First-principles data

a-InGaZnO (In:Ga:Zn = 1:1:2), O atom (neighbours Zn at 1.96 Å (which has 5 O), Zn at 1.99 Å (3 O), Zn at 2.00 Å (3 O), Zn at 2.00 Å (4 O); 2.54 Å from the defect) at an O vacancy holding one H (charge -1; as H on metal; the missing O was bonded to 2 Ga and 1 Zn; nearest metals Ga at 1.5 Å, Ga at 1.7 Å, Zn at 2.1 Å, Zn at 3.2 Å and Zn at 3.4 Å)
functional: LAK ΔSCF on r2SCAN geometries
remark: not checked against measurements; a learned potential made the glass; metals trap two of the electrons, and in HSE06 such forms are almost never as stable as charge +1; without the cell's charged background, about 0.2 eV higher per unit of positive charge
O 1s XPS binding energy shift vs. the mean over O atoms in the defect-free film: -0.79 eV

hydroxylated (0001) surface of hexagonal La2O3 with 10.0 OH groups per nm², O atom (in C2H3O2; bonded to C, and to La of the surface; accepting an H bond from O; one of 2 alike) of reacted acetic acid (split into C2H3O2 (on La) and H (on O)), coverage = 0.83/nm2
functional: r2SCAN ΔSCF on r2SCAN+rVV10 geometries
remark: its lab check passed, but had no case like this; one of several forms of this termination; the surface is metastable, as it has a lower form; the substrate's O line converged slowly; other products may be lower; a little less sure, as it converged slowly
O 1s binding energy shift relative to the substrate peak: 3.27 eV
final-state contribution to the O 1s core-level shift relative to the substrate peak: 1.53 eV

amorphous ZrO2 sandwiched between TiN(001) electrodes with 5.2 additional O atoms/nm², O atom (bonded to 1 H at 0.98 Å, 1 Ti at 2.18 Å and 2 Zr at 2.32 to 2.50 Å; bonded to the added H; 2.0 Å into the amorphous ZrO2 from the electrode's outer plane) at interstitial H (2.0 Å into the amorphous ZrO2 from the electrode's outer plane) in a stack
functional: LAK ΔSCF on r2SCAN geometries
remark: atoms' shifts narrowly missed their lab check; one small model of the interface; the shift's zero is unsure by a few tenths of an eV
O 1s binding energy shift with respect to the average in defect-free amorphous ZrO2 at 3–5.5 Å from the metal: 1.96 eV

amorphous In-Zn mixed oxide with a molar In-to-Zn ratio of 1:2, O atom (neighbours Zn at 2.05 Å (which has 4 O), Zn at 2.07 Å (4 O), Zn at 2.07 Å (5 O), In at 2.16 Å (5 O)), undefected host, quenched structure no. 6
functional: r2SCAN ΔSCF
remark: not checked against measurements; a learned potential made the glass
O 1s XPS binding energy shift vs. the mean over O atoms in the defect-free film: -0.26 eV

SiO2 on 4H-SiC(11-20), O atom (bonded to 2 Si at 1.62 to 1.65 Å with an angle of 118°; 4.5 Å from the defect's centre; 0.5 Å into the amorphous SiO2 from the interface) at an O vacancy (charge 0; 1.7 Å into the amorphous SiO2 from the interface) in a stack
functional: PBEsol ΔSCF on HSE06 geometries
remark: atoms' shifts narrowly missed their lab check; one small model of the interface
O 1s BE shift (reference: mean peak position inside the amorphous SiO2, defect absent): -0.75 eV
ΔE_init(O 1s) relative to the mean binding energy inside defect-free a-SiO2: 0.05 eV
ΔBE(O 1s), final-state component, w.r.t. avg. BE inside defect-free a-SiO2: -0.80 eV

a-InGaZnO (In:Ga:Zn = 3:1:1), O atom (neighbours Zn at 1.89 Å (which has 4 O), Zn at 1.94 Å (3 O), In at 2.05 Å (4 O); 2.42 Å from the defect) at an O vacancy holding one H (charge +1; as H on metal; the missing O was bonded to 2 In and 2 Zn; nearest metals Zn at 1.9 Å, Zn at 1.9 Å, In at 2.1 Å, In at 2.5 Å and Zn at 3.7 Å)
functional: r2SCAN ΔSCF
remark: not checked against measurements; a learned potential made the glass; without the cell's charged background, about 0.2 eV higher per unit of positive charge
O 1s XPS binding energy shift vs. the mean over O atoms in the defect-free film: -0.28 eV

wurtzite AlN, complex of oxygen replacing nitrogen and germanium replacing aluminum, charge -2, atom: O with 3 Al at 1.78 to 1.80 Å, part of the defect
functional: PBEsol ΔSCF on r2SCAN geometries
remark: such values missed their lab check
O 1s core-level binding energy shift relative to substitutional O on the N site in charge state +1: -2.96 eV

amorphous SiO2 on amorphous InGaZnO4, O atom (bonded to 2 In at 2.07 to 2.11 Å and 1 W at 2.22 Å; bonded to the added W; 6.0 Å into the amorphous InGaZnO4 from the other interface) at W on Ga's site with added H (charge +4; 6.8 Å into the amorphous InGaZnO4 from the interface) in a stack
functional: r2SCAN ΔSCF on HSE06 geometries
remark: atoms' shifts narrowly missed their lab check; one small model of the interface; includes a wider rearrangement of the stack; an unsure alignment
O 1s BE shift (reference: mean peak position inside the amorphous InGaZnO4, defect absent): 0.67 eV

bare Ta(110) surface, O atom (in CH2O; bonded to C, and to 2 Ta of the surface) of the adsorbed product of the step OMe* → H2C=O* + H* (earlier: OMe is adsorbed alone), coverage = 0.81/nm2
functional: PBEsol ΔSCF on r2SCAN+rVV10 geometries
remark: not checked against measurements; the product may have lower forms
core-level O 1s binding-energy shift (relative to O bonded to H and C in gaseous MeOH, after adding the adsorbate-free surface's work function): -2.61 eV

amorphous In-Zn oxide (In:Zn = 5:1), O atom (of a hydroxyl; neighbours Zn at 2.04 Å (which has 4 O), In at 2.25 Å (6 O), In at 2.37 Å (6 O); H at 0.969 Å; 0.97 Å from the defect) at interstitial H (charge +1; as a hydroxyl; nearest metals Zn at 2.3 Å, Zn at 2.3 Å, In at 2.5 Å, In at 2.6 Å and In at 2.7 Å)
functional: r2SCAN ΔSCF
remark: a learned potential made the glass; without the cell's charged background, about 0.2 eV higher per unit of positive charge
O 1s XPS binding energy shift vs. the mean over O atoms in the defect-free film: 1.72 eV

a-InGaZnO (In:Ga:Zn = 1:3:6), O atom (neighbours Ga at 1.82 Å (which has 4 O), Ga at 1.84 Å (4 O), Zn at 1.97 Å (4 O)), undefected host, quenched structure no. 6
functional: HSE06 ΔSCF on r2SCAN geometries
remark: not checked against measurements; a learned potential made the glass
O 1s XPS binding energy shift vs. the mean over O atoms in the defect-free film: 0.72 eV

hydroxylated (1-102)-oriented α-Al2O3 slab with 4.1 singly coordinated and 4.1 bridging OH groups per nm², O atom (bonded to H and C, and to Al of the surface; accepting an H bond from O, donating an H bond to O) of intact adsorbed EtOH, coverage = 0.82/nm2
functional: r2SCAN ΔSCF on r2SCAN+rVV10 geometries
remark: not checked against measurements
O 1s core-electron binding-energy shift with respect to O bonded to H and C in gaseous C2H5OH: -0.49 eV
initial-state part of the O 1s shift (relative to O bonded to H and C in gaseous EtOH): 1.24 eV
final-state (screening) part of the O 1s shift (relative to O bonded to H and C in gaseous EtOH): -1.73 eV

bare CoSi2(111), ending in a Si-Co-Si trilayer, O atom (bonded to 2 Si and Co of the surface) of reacted RuO4 (split into O3Ru (on Co and Si) and O (on Co and Si)), coverage 0.91 per nm²
functional: PBEsol ΔSCF on r2SCAN+rVV10 geometries
remark: not checked against measurements; other products may be lower
ΔBE(O 1s) vs. O bonded to Ru in RuO4(g) (adsorbate-free surface work function Φ added): -3.40 eV

amorphous Ga-Zn mixed oxide with a molar Ga-to-Zn ratio of 1:1, O atom (neighbours Ga at 1.85 Å (which has 4 O), Ga at 1.87 Å (4 O), Zn at 2.07 Å (5 O); 2.59 Å from the defect) at interstitial H (charge -1; as H on metal; nearest metals Zn at 1.7 Å, Zn at 1.7 Å, Ga at 2.6 Å, Ga at 3.0 Å and Zn at 3.4 Å)
functional: r2SCAN ΔSCF
remark: not checked against measurements; a learned potential made the glass; the structure isn't a minimum in HSE06; usually not the lowest form at this charge; without the cell's charged background, about 0.2 eV higher per unit of positive charge
O 1s XPS binding energy shift vs. the mean over O atoms in the defect-free film: 0.04 eV

m-HfO2(010) with TiN(001) top and bottom electrodes and 7.5 additional O atoms per nm², O atom (bonded to 2 Ti at 1.92 to 2.11 Å and 1 Hf at 2.07 Å; 2.9 Å from the defect's centre; 1.8 Å into the monoclinic HfO2(010) from the electrode's outer plane) at N on O's site (1.5 Å into the monoclinic HfO2(010) from the electrode's outer plane) in a stack
functional: LAK ΔSCF on r2SCAN geometries
remark: atoms' shifts narrowly missed their lab check; one small model of the interface; includes a wider rearrangement of the stack
defect-induced shift in the O 1s binding energy of the same atom: -0.71 eV

bilayer of a-HfO2 on top of a-Al2O3, O atom (bonded to 3 Hf at 2.03 to 2.18 Å; 3.8 Å from the defect's centre; 3.9 Å into the amorphous HfO2 from the interface) at an O vacancy (charge -2; 0.5 Å into the amorphous HfO2 from the interface) in a stack
functional: r2SCAN ΔSCF on HSE06 geometries
remark: atoms' shifts narrowly missed their lab check; one small model of the interface; includes a wider rearrangement of the stack
O 1s BE shift (reference: mean peak position inside the amorphous HfO2, defect absent): -0.42 eV

clean C54-TiSi2(001), O atom (bonded to 2 Si and Ti of the surface) of reacted SO2 (split into 2 × O (on Si and Ti) and S (on Si and Ti)), coverage = 0.64/nm2
functional: PBEsol ΔSCF on r2SCAN+rVV10 geometries
remark: not checked against measurements; the thin slab distorts; the surface is metastable, as it has a lower form; other products may be lower
ΔBE(O 1s) vs. O bonded to S in SO2(g) (adsorbate-free surface work function Φ added): -4.66 eV

amorphous Ga-Zn mixed oxide with a molar Ga-to-Zn ratio of 1:2, O atom (neighbours Ga at 1.93 Å (which has 3 O), Zn at 1.94 Å (4 O), Zn at 1.99 Å (4 O), Zn at 2.04 Å (3 O); 2.41 Å from the defect) at an O vacancy holding two H (charge 0; as two H on metals; the missing O was bonded to 1 Ga and 3 Zn; nearest metals Ga at 1.7 Å, Zn at 2.2 Å, Zn at 2.4 Å, Zn at 2.5 Å and Zn at 3.3 Å)
functional: HSE06 ΔSCF on r2SCAN geometries
remark: not checked against measurements; a learned potential made the glass; includes a lasting rearrangement of the glass
O 1s XPS binding energy shift vs. the mean over O atoms in the defect-free film: 0.25 eV

α-cristobalite SiO2 (101) with a trimethylsiloxy grafting density of 2.4 nm⁻² and a surface OH density of 2.4 nm⁻², O atom (in C5H5F3O2; bonded to C, and to Si of the surface; accepting an H bond from O) of reacted trifluoroacetylacetone (enol) (turned into C6H8F3O2 (with CH3 from the slab, on Si)), coverage = 0.61/nm2
functional: r2SCAN ΔSCF on r2SCAN+rVV10 geometries
remark: not checked against measurements; one of several forms of this termination; other products may be lower
core-level O 1s binding-energy shift (relative to O bonded to C in gaseous Htfac): -1.01 eV
initial-state part of the O 1s shift (relative to O bonded to C in gaseous Htfac): -0.43 eV
final-state (screening) part of the O 1s shift (relative to O bonded to C in gaseous Htfac): -0.58 eV

amorphous In-Ga-Zn oxide (In:Ga:Zn = 2:3:1), O atom (of a hydroxyl; neighbours Ga at 1.89 Å (which has 4 O), In at 2.14 Å (4 O); H at 0.990 Å; 0.99 Å from the defect) at an O vacancy holding two H (charge +2; as one H on metal and a hydroxyl; the missing O was bonded to 1 In and 2 Ga; nearest metals Ga at 1.8 Å, In at 2.2 Å, Ga at 2.5 Å, Ga at 3.4 Å and Ga at 3.8 Å)
functional: HSE06 ΔSCF on r2SCAN geometries
remark: a learned potential made the glass; without the cell's charged background, about 0.2 eV higher per unit of positive charge
O 1s XPS binding energy shift vs. the mean over O atoms in the defect-free film: 1.51 eV

SiO2-capped Si0.75Ge0.25(001) pseudomorphically strained to silicon, O atom (bonded to 2 Si at 1.62 Å with an angle of 148°; 2.4 Å from the defect's centre; 5.5 Å into the amorphous SiO2 from the other interface) at an O vacancy (charge 0; 4.5 Å into the amorphous SiO2 from the interface) in a stack
functional: r2SCAN ΔSCF on HSE06 geometries
remark: atoms' shifts narrowly missed their lab check; one small model of the interface; the alloy is an ordered stand-in
O 1s BE shift (reference: mean peak position inside the amorphous SiO2, defect absent): -0.21 eV

bare Cu2O (111) substrate, O atom (in C13H17HfO; bonded to C and Hf) of reacted Hf(MeCp)2Me(OMe) (split into C13H17HfO (on O) and CH3 (on Cu)), coverage = 0.81/nm2
functional: PBEsol ΔSCF on r2SCAN+rVV10 geometries
remark: not checked against measurements; another termination may be more stable; the surface is metastable, as it has a lower form; includes a rearrangement of the slab; other products may be lower; less sure, as electrons probably drifted into a level that the hole pulls down
core-level O 1s binding-energy shift (relative to O bonded to C and Hf in gaseous Hf(MeCp)2Me(OMe)): -0.14 eV

bare Pt(111), O atom (bonded to H and C, and to Pt of the surface) of intact adsorbed iPrOH, coverage 0.94 per nm²
functional: PBEsol ΔSCF on r2SCAN+rVV10 geometries
remark: not checked against measurements
core-level O 1s binding-energy shift (relative to O bonded to H and C in gaseous iPrOH, after adding the adsorbate-free surface's work function): -0.57 eV

amorphous In-Ga-Zn oxide (In:Ga:Zn = 1:2:1), O atom (of a hydroxyl; neighbours Ga at 1.95 Å (which has 5 O), Zn at 1.97 Å (4 O); H at 0.990 Å; 0.99 Å from the defect) at interstitial H (charge +1; as a hydroxyl; nearest metals Zn at 2.2 Å, Zn at 2.6 Å, Ga at 2.7 Å, Ga at 2.8 Å and In at 2.9 Å)
functional: r2SCAN ΔSCF
remark: a learned potential made the glass; without the cell's charged background, about 0.2 eV higher per unit of positive charge
O 1s XPS binding energy shift vs. the mean over O atoms in the defect-free film: 1.10 eV

hydroxylated monoclinic HfO2(-111) surface (2.3 terminal OH/nm², 2.3 bridging OH/nm²), O atom (in GaHO; bonded to H and Ga, and to Hf of the surface) of the adsorbed product of the step O-H* + O-Ga(OH)2* → (O)2Ga(OH)* + H2O (earlier: GaMe3 binds at O-H and loses Me as CH4, then H2O replaces the grafted group's Me with OH, releasing CH4 (twice)), coverage = 0.76/nm2
functional: r2SCAN ΔSCF on r2SCAN+rVV10 geometries
remark: not checked against measurements; the product may have lower forms
O 1s binding energy shift relative to O bonded to 2 H in gas-phase H2O: -2.55 eV
initial-state part of BE(O 1s) − BE(1s of O bonded to 2 H in H2O gas): 0.70 eV
final-state relaxation contribution to the O 1s chemical shift from oxygen bonded to 2 hydrogen atoms in the free H2O molecule: -3.25 eV

clean Ge(100)-p(2×2) surface with asymmetric dimers, O atom (bonded to C, and to Ge of the surface) of intact adsorbed acetone, coverage = 0.78/nm2
functional: r2SCAN ΔSCF on r2SCAN+rVV10 geometries
remark: not checked against measurements
core-level O 1s binding-energy shift (relative to O bonded to C in gaseous acetone): -2.67 eV
initial-state part of the O 1s shift (relative to O bonded to C in gaseous acetone): 0.41 eV
final-state (screening) part of the O 1s shift (relative to O bonded to C in gaseous acetone): -3.08 eV

HfO2/SiO2 gate stack on Si(001), O atom (bonded to 1 Si at 1.62 Å and 1 Al at 1.70 Å with an angle of 136°; bonded to the added Al; at the Si/SiO2 interface at the channel's upper face) at a Si dangling bond (backed by two Si and one O) with Al in place of the Si (charge 0; 0.7 Å into the Si from the Si/SiO2 interface at the channel's upper face) in a stack
functional: r2SCAN ΔSCF on HSE06 geometries
remark: atoms' shifts narrowly missed their lab check; one small model of the interface
ΔBE of O 1s (reference: mean line inside the a-SiO2 on top of the channel, defect absent): -1.63 eV

bare In0.5Ga0.5As (110) substrate, O atom (bonded to Mo) of intact adsorbed MoO2Cl2, coverage = 0.69/nm2
functional: HSE06 ΔSCF on r2SCAN+rVV10 geometries
remark: not checked against measurements; the alloy is an ordered stand-in; less sure, as electrons probably drifted into a level that the hole pulls down
ΔBE(O 1s) vs. O bonded to Mo in MoO2Cl2(g): -2.67 eV

a-InGaZnO (In:Ga:Zn = 3:2:1), O atom (of a hydroxyl; neighbours Ga at 2.07 Å (which has 4 O), In at 2.20 Å (6 O), In at 2.26 Å (7 O); H at 0.979 Å; 0.98 Å from the defect) at interstitial H (charge -1; as a hydroxyl; nearest metals Ga at 2.6 Å, Ga at 2.6 Å, In at 2.6 Å, Ga at 2.6 Å and In at 2.7 Å)
functional: r2SCAN ΔSCF
remark: a learned potential made the glass; it may ionize in a larger cell; metals trap two of the electrons, and in HSE06 such forms are almost never as stable as charge +1; without the cell's charged background, about 0.2 eV higher per unit of positive charge
O 1s XPS binding energy shift vs. the mean over O atoms in the defect-free film: 1.13 eV

SiO2 on the Si3N4 substrate, O atom (bonded to 2 Si at 1.60 to 1.61 Å with an angle of 130°; 5.0 Å from the defect's centre; 1.5 Å into the amorphous SiO2 from the interface) at an O vacancy (charge 0; 5.1 Å into the amorphous SiO2 from the interface) in a stack
functional: r2SCAN ΔSCF on HSE06 geometries
remark: atoms' shifts narrowly missed their lab check; one small model of the interface
O 1s BE shift (reference: mean peak position inside the amorphous SiO2, defect absent): -0.17 eV

bilayer of a-HfO2 on top of a-InGaZnO4, O atom (bonded to 1 H at 1.00 Å and 3 Hf at 2.15 to 2.29 Å; bonded to the added H; 3.5 Å into the amorphous HfO2 from the interface) at an O vacancy with added H (charge +3; 2.7 Å into the amorphous HfO2 from the interface) in a stack
functional: HSE06 ΔSCF
remark: atoms' shifts narrowly missed their lab check; one small model of the interface; includes a wider rearrangement of the stack; atoms move off their sites; the passivant doesn't stay bonded at the defect
O 1s BE shift (reference: mean peak position inside the amorphous HfO2, defect absent): 1.73 eV

Hf0.5Zr0.5O2/SiO2 gate stack on Si(001), O atom (bonded to 3 Zr at 2.04 to 2.48 Å; 2.4 Å from the defect's centre; 3.7 Å into the amorphous Hf0.5Zr0.5O2 from the SiO2/Hf0.5Zr0.5O2 interface nearest the channel's lower face) at an O vacancy (charge 0; 2.8 Å into the amorphous Hf0.5Zr0.5O2 from the SiO2/Hf0.5Zr0.5O2 interface nearest the channel's lower face) in a stack
functional: r2SCAN ΔSCF on HSE06 geometries
remark: atoms' shifts narrowly missed their lab check; one small model of the interface; without the defect, a final state kept from drawing electrons into an empty level; a final state kept from drawing electrons into an empty level
defect-induced shift in the O 1s binding energy of the same atom: -0.06 eV